First-principles data

triclinic PtP$_{2}$O$_{7}$ in P$\bar{1}$, No. 2 by r2SCAN meta-GGA → static dielectric constant ε$_{0}$ 6
rhombohedral NaSmTe$_{2}$ in R$\bar{3}$m, No. 166, mobile holes (h⁺) by r2SCAN + spin-orbit coupling (remark: The undoped crystal's own electrons and holes change the coefficient by 10 μV/K or more up to 10¹⁸ per cm³ at 900 K, and the second set's often at heavier doping and lower temperature too. Those values hang on the gap, and on giving electrons and holes the same relaxation time. r2SCAN usually makes a gap too narrow. In the DFT code and without spin-orbit coupling, HSE06 gives these bands a gap of 1.72 eV) → maximum S²σ/τ at 300 K for abs(S) ≥ 100 μV/K 6.0 ×10¹⁰ W/(m K² s)
SrHfTe3 in C2/m, at 300 K by r2SCAN+rVV10 → κ$_{ph}$ ∥ a 2.2 W m⁻¹ K⁻¹, LTC along the b-axis 1.9 W m⁻¹ K⁻¹, c-axis phonon thermal conductivity k$_{ph}$ 1.3 W m⁻¹ K⁻¹
orthorhombic CH$_{5}$MnO$_{4}$P in Pnma, No. 62 by r2SCAN+rVV10 and HSE06 → static dielectric constant ε$_{0}$ 5